Calculated properties

Within HSE06+SOC, hole-type charge carriers in Hf2ZrPd4Sb4 in I-42m, #121 is found to have a thermoelectric power at 300 K and a carrier density of 1e+18 cm⁻³ of 539 uV/K, a thermoelectric power at 300 K and a carrier density of 1e+19 cm⁻³ of 348 uV/K, a thermoelectric power at 300 K and a carrier density of 1e+20 cm⁻³ of 187 uV/K and a thermoelectric power at 300 K and a carrier density of 1e+21 cm⁻³ of 63 uV/K.
Within r2SCAN+SOC, hole-type charge carriers in KLaPdO3 in C2/m, #12 (remark: The undoped crystal's own electrons and holes change the coefficient by 10 μV/K or more up to 10¹⁹ per cm³ at 600 K and up to 10²⁰ at 900 K, and the second set's often at heavier doping and lower temperature too. Those values, of which some even have their sign reversed, hang on the gap, and on giving electrons and holes the same relaxation time. r2SCAN usually makes a gap too narrow. HSE06 gives these bands a gap of 2.19 eV) is found to have a thermoelectric power at 300 K and a carrier density of 1e+18 cm⁻³ of 710 uV/K, a thermoelectric power at 300 K and a carrier density of 1e+19 cm⁻³ of 512 uV/K, a thermoelectric power at 300 K and a carrier density of 1e+20 cm⁻³ of 314 uV/K and a thermoelectric power at 300 K and a carrier density of 1e+21 cm⁻³ of 121 uV/K.
Holes in Ag2Ga2TeSe3 in C2 was studied in HSE06+SOC, where its thermoelectric power at 300 K and a carrier density of 1e+18 cm⁻³ equals 402 uV/K, its thermoelectric power at 300 K and a carrier density of 1e+19 cm⁻³ equals 221 uV/K, its thermoelectric power at 300 K and a carrier density of 1e+20 cm⁻³ equals 106 uV/K and its thermoelectric power at 300 K and a carrier density of 1e+21 cm⁻³ equals 49 uV/K.
Electrons in ZrNbO4F in P2221 was studied in HSE06+SOC, where its thermoelectric power at 300 K and a carrier density of 1e+18 cm⁻³ equals -660 uV/K, its thermoelectric power at 300 K and a carrier density of 1e+19 cm⁻³ equals -462 uV/K, its thermoelectric power at 300 K and a carrier density of 1e+20 cm⁻³ equals -267 uV/K and its thermoelectric power at 300 K and a carrier density of 1e+21 cm⁻³ equals -98 uV/K.
Within HSE06+SOC, mobile electrons in CaPdF4 in I4/mcm, #140 is found to have a thermoelectric power at 300 K and a carrier density of 1e+18 cm⁻³ of -662 uV/K, a thermoelectric power at 300 K and a carrier density of 1e+19 cm⁻³ of -464 uV/K, a thermoelectric power at 300 K and a carrier density of 1e+20 cm⁻³ of -270 uV/K and a thermoelectric power at 300 K and a carrier density of 1e+21 cm⁻³ of -107 uV/K.
Within r2SCAN+SOC, electrons in AlAsS3 in C2/m is found to have a thermoelectric power at 300 K and a carrier density of 1e+18 cm⁻³ of -551 uV/K, a thermoelectric power at 300 K and a carrier density of 1e+19 cm⁻³ of -354 uV/K, a thermoelectric power at 300 K and a carrier density of 1e+20 cm⁻³ of -171 uV/K and a thermoelectric power at 300 K and a carrier density of 1e+21 cm⁻³ of -37 uV/K.
Within HSE06+SOC, mobile electrons in Mg2HfO4 in Fd-3m, #227 is found to have a thermoelectric power at 300 K and a carrier density of 1e+18 cm⁻³ of -373 uV/K, a thermoelectric power at 300 K and a carrier density of 1e+19 cm⁻³ of -185 uV/K and a thermoelectric power at 300 K and a carrier density of 1e+20 cm⁻³ of -55 uV/K.
Electrons in TeS2O8 in C2/m was studied in r2SCAN+SOC, where its thermoelectric power at 300 K and a carrier density of 1e+18 cm⁻³ equals -514 uV/K, its thermoelectric power at 300 K and a carrier density of 1e+19 cm⁻³ equals -318 uV/K, its thermoelectric power at 300 K and a carrier density of 1e+20 cm⁻³ equals -140 uV/K and its thermoelectric power at 300 K and a carrier density of 1e+21 cm⁻³ equals -41 uV/K.
Mobile electrons in MnAlSi in I4mm, #107 was studied in r2SCAN+SOC (remark: The undoped crystal's own electrons and holes change the coefficient by 10 μV/K or more up to 10¹⁸ per cm³ at 600 K and up to 10¹⁹ at 900 K, and the second set's often at heavier doping and lower temperature too. Those values hang on the gap, and on giving electrons and holes the same relaxation time. HSE06 gives these bands a gap of 2.00 eV), where its thermoelectric power at 300 K and a carrier density of 1e+18 cm⁻³ equals -697 uV/K, its thermoelectric power at 300 K and a carrier density of 1e+19 cm⁻³ equals -499 uV/K, its thermoelectric power at 300 K and a carrier density of 1e+20 cm⁻³ equals -306 uV/K and its thermoelectric power at 300 K and a carrier density of 1e+21 cm⁻³ equals -135 uV/K.
Hole-type charge carriers in CsAlBr4 (cesium aluminum bromide) in Pnma, #62 was studied in HSE06+SOC, where its thermoelectric power at 300 K and a carrier density of 1e+18 cm⁻³ equals 658 uV/K, its thermoelectric power at 300 K and a carrier density of 1e+19 cm⁻³ equals 460 uV/K, its thermoelectric power at 300 K and a carrier density of 1e+20 cm⁻³ equals 264 uV/K and its thermoelectric power at 300 K and a carrier density of 1e+21 cm⁻³ equals 89 uV/K.
Within HSE06+SOC, mobile electrons in LiAlSiO4·H2O in Pna21, #33 is found to have a thermoelectric power at 300 K and a carrier density of 1e+18 cm⁻³ of -407 uV/K, a thermoelectric power at 300 K and a carrier density of 1e+19 cm⁻³ of -216 uV/K and a thermoelectric power at 300 K and a carrier density of 1e+20 cm⁻³ of -70 uV/K.
Within r2SCAN+SOC, hole-type charge carriers in Ge3F8 in P21/c, #14 is found to have a thermoelectric power at 300 K and a carrier density of 1e+18 cm⁻³ of 667 uV/K, a thermoelectric power at 300 K and a carrier density of 1e+19 cm⁻³ of 469 uV/K, a thermoelectric power at 300 K and a carrier density of 1e+20 cm⁻³ of 272 uV/K and a thermoelectric power at 300 K and a carrier density of 1e+21 cm⁻³ of 93 uV/K.
Within HSE06+SOC, hole-type charge carriers in Ca2ZnBi2 in Cmc21, #36 is found to have a thermoelectric power at 300 K and a carrier density of 1e+18 cm⁻³ of -18 uV/K, a thermoelectric power at 300 K and a carrier density of 1e+19 cm⁻³ of -7 uV/K and a thermoelectric power at 300 K and a carrier density of 1e+20 cm⁻³ of 45 uV/K.
Mobile electrons in orthorhombic potassium sulfocyanide was studied in r2SCAN+SOC, where its thermoelectric power at 300 K and a carrier density of 1e+18 cm⁻³ equals -580 uV/K, its thermoelectric power at 300 K and a carrier density of 1e+19 cm⁻³ equals -383 uV/K, its thermoelectric power at 300 K and a carrier density of 1e+20 cm⁻³ equals -199 uV/K and its thermoelectric power at 300 K and a carrier density of 1e+21 cm⁻³ equals -68 uV/K.
Within r2SCAN+SOC, mobile electrons in AgHfF5 in Immm, #71 is found to have a thermoelectric power at 300 K and a carrier density of 1e+18 cm⁻³ of -437 uV/K, a thermoelectric power at 300 K and a carrier density of 1e+19 cm⁻³ of -244 uV/K and a thermoelectric power at 300 K and a carrier density of 1e+20 cm⁻³ of -86 uV/K.
Within HSE06+SOC, mobile electrons in AlPO4 (aluminium orthophosphate) in P21, #4 is found to have a thermoelectric power at 300 K and a carrier density of 1e+18 cm⁻³ of -420 uV/K, a thermoelectric power at 300 K and a carrier density of 1e+19 cm⁻³ of -227 uV/K and a thermoelectric power at 300 K and a carrier density of 1e+20 cm⁻³ of -76 uV/K.
Within r2SCAN+SOC, hole-type charge carriers in SrAl2Si2 in P-3m1, #164 (remark: The undoped crystal's own electrons and holes change the coefficient by 10 μV/K or more up to 10²⁰ per cm³ at 300 K, up to 10²⁰ at 600 K and up to 10²¹ at 900 K, and the second set's often at heavier doping and lower temperature too. Those values, of which some even have their sign reversed, hang on the overlap, and on giving electrons and holes the same relaxation time. r2SCAN can close a real gap. HSE06 gives these bands no gap) is found to have a thermoelectric power at 300 K and a carrier density of 1e+18 cm⁻³ of -34 uV/K, a thermoelectric power at 300 K and a carrier density of 1e+19 cm⁻³ of -34 uV/K, a thermoelectric power at 300 K and a carrier density of 1e+20 cm⁻³ of -25 uV/K and a thermoelectric power at 300 K and a carrier density of 1e+21 cm⁻³ of 36 uV/K.
Mobile electrons in Si2BAs in I-42d, #122 was studied in r2SCAN+SOC (remark: The undoped crystal's own electrons and holes change the coefficient by 10 μV/K or more up to 10¹⁸ per cm³ at 300 K, up to 10¹⁹ at 600 K and up to 10²⁰ at 900 K, and the second set's often at heavier doping and lower temperature too. Those values hang on the gap, and on giving electrons and holes the same relaxation time. r2SCAN usually makes a gap too narrow. HSE06 gives these bands a gap of 0.58 eV), where its thermoelectric power at 300 K and a carrier density of 1e+18 cm⁻³ equals -434 uV/K, its thermoelectric power at 300 K and a carrier density of 1e+19 cm⁻³ equals -263 uV/K, its thermoelectric power at 300 K and a carrier density of 1e+20 cm⁻³ equals -104 uV/K and its thermoelectric power at 300 K and a carrier density of 1e+21 cm⁻³ equals -21 uV/K.
Hole-type charge carriers in ordered Cd0.5Zn0.5S in Pna21, #33 was studied in HSE06+SOC, where its thermoelectric power at 300 K and a carrier density of 1e+18 cm⁻³ equals 552 uV/K, its thermoelectric power at 300 K and a carrier density of 1e+19 cm⁻³ equals 357 uV/K, its thermoelectric power at 300 K and a carrier density of 1e+20 cm⁻³ equals 179 uV/K and its thermoelectric power at 300 K and a carrier density of 1e+21 cm⁻³ equals 67 uV/K.
Mobile electrons in BaZnSi in P63/mmc, #194 was studied in HSE06+SOC, where its thermoelectric power at 300 K and a carrier density of 1e+18 cm⁻³ equals 1 uV/K, its thermoelectric power at 300 K and a carrier density of 1e+19 cm⁻³ equals 1 uV/K, its thermoelectric power at 300 K and a carrier density of 1e+20 cm⁻³ equals 0 uV/K and its thermoelectric power at 300 K and a carrier density of 1e+21 cm⁻³ equals -7 uV/K.
Within HSE06+SOC, holes in BaNi2P4 in Immm is found to have a thermoelectric power at 300 K and a carrier density of 1e+18 cm⁻³ of 7 uV/K, a thermoelectric power at 300 K and a carrier density of 1e+19 cm⁻³ of 7 uV/K, a thermoelectric power at 300 K and a carrier density of 1e+20 cm⁻³ of 7 uV/K and a thermoelectric power at 300 K and a carrier density of 1e+21 cm⁻³ of 6 uV/K.
Mobile electrons in CdAlCl4 in P-1, #2 was studied in r2SCAN+SOC, where its thermoelectric power at 300 K and a carrier density of 1e+18 cm⁻³ equals -470 uV/K, its thermoelectric power at 300 K and a carrier density of 1e+19 cm⁻³ equals -275 uV/K, its thermoelectric power at 300 K and a carrier density of 1e+20 cm⁻³ equals -109 uV/K and its thermoelectric power at 300 K and a carrier density of 1e+21 cm⁻³ equals -24 uV/K.
Within HSE06+SOC, hole-type charge carriers in Ga2SiS in I-42d, #122 is found to have a thermoelectric power at 300 K and a carrier density of 1e+18 cm⁻³ of 649 uV/K, a thermoelectric power at 300 K and a carrier density of 1e+19 cm⁻³ of 451 uV/K, a thermoelectric power at 300 K and a carrier density of 1e+20 cm⁻³ of 257 uV/K and a thermoelectric power at 300 K and a carrier density of 1e+21 cm⁻³ of 88 uV/K.
Within r2SCAN+SOC, holes in Cd4Al6MoO16 in I-43m (remark: The holes are so heavy that they may hop rather than move in bands, which the calculation assumes) is found to have a thermoelectric power at 300 K and a carrier density of 1e+18 cm⁻³ of 769 uV/K, a thermoelectric power at 300 K and a carrier density of 1e+19 cm⁻³ of 570 uV/K, a thermoelectric power at 300 K and a carrier density of 1e+20 cm⁻³ of 372 uV/K and a thermoelectric power at 300 K and a carrier density of 1e+21 cm⁻³ of 176 uV/K.